Calculated properties

At the DFT-LDA level, a neutral Se vacancy in HfTiS2Se2 (P2/m) (24-atom cell, from the pure elements) (remark: doubtful: it includes the strain energy of another functional's geometry) shows a formation energy of 2.57 eV.
At the optB88-vdW level, the (110) surface of GaInAs2 (Pmc21) (3.6 Å film) shows an EA of 3.67 eV.
At the HSE06 hybrid DFT level, the (010) surface of MnPt2Zn8 (Immm) (3.5 Å film) (remark: not the ground state) shows an electron work function of 4.16 eV.
At the r2SCAN meta-GGA level, Al substituting for Sn in In2SnTeO8 (Cmmm) (1 in 4) shows a substitution energy of -0.95 eV.
At the PET-MAD-S 1.6 (machine-learned potential) level, the (010) surface plane of platinum silicide (PtSi₂) (No. 58) (12.0 Å film) shows a surface energy of 1.52 J/m2.
At the DFT (PBEsol) level, Sn replacing Sb (next to 4 In) in In₃Ga₃As₄Sb₂ (No. 25) (1 in 4) (remark: doubtful) shows a substitution energy of 0.44 eV.
According to vdW-DF-C09, Sb substituting for Te (next to 1 Ga and 2 In) in a sheet of In2Ga4Te3S3 (16.7% Sb) (remark: doubtful) has an electron work function of 5.37 eV.
At the MACE-MPA-0 (machine-learned potential) level, Zr replacing Hf in hafnium silicide (Hf₃Si) (No. 223) (1 in 24) shows a substitution energy of -0.08 eV.
According to r2SCAN+D4+SOC, S substituting for Te in Cu2HgSiSe2Te2 (C2) (1 in 8) (remark: doubtful: it includes the strain energy of another functional's geometry) has a substitution energy of -0.67 eV.
According to rev-vdW-DF2, Na replacing Ca in Ca-Pd-Al compound Ca₂PdAl₃ (No. 194) (1 in 12) has an electronic density of states near the Fermi level (within about 0.4 eV) of 0.425 states/eV per atom.
At the MACE-MPA-0 (machine-learned potential) level, Cu replacing Ag in yttrium silver sulfide (YAgS₂) (No. 10) (1 in 8) shows a substitution energy of 0.09 eV.
According to PBEsol+SOC, Ca2MnBr6 (C2/m) has a magnetic moment of 0.56 Bohr magnetons per atom.
According to DFT (PBEsol), a film, in (001) orientation, of Ba-Sr-Zn compound Ba₂Sr₂Zn (about 13 Å thick (on the ordered crystal's own axes), with Ca for the outermost Sr) has an electronic density of states near the Fermi level (within about 0.2 eV) of 1.321 states/eV per atom.
At the HSE06 hybrid DFT level, S replacing Br in a sheet of cadmium manganese bromide (CdMn₂Br₆) (1 in 24) shows a computed largest spacing between adjacent energy levels near the Fermi level of 2.844 eV, a computed ε(lowest unoccupied) − ε(highest occupied) of 0.789 eV, a net spin magnetization integrated over the cell of 39 Bohr magnetons and a maximum site-projected spin moment of 4.569 Bohr magnetons.
At the DFT (PBEsol) level, OsSbTe (No. 14) shows a formation energy from the elements of -0.09 eV/atom.
At the r2SCAN+SOC level, the (112̄0) surface plane of Sr-Ti-Sn compound SrTiSn₃ (No. 194) (3.5 Å film) (remark: doubtful: it includes the strain energy of another functional's geometry) shows a surface energy of 1.10 J/m2.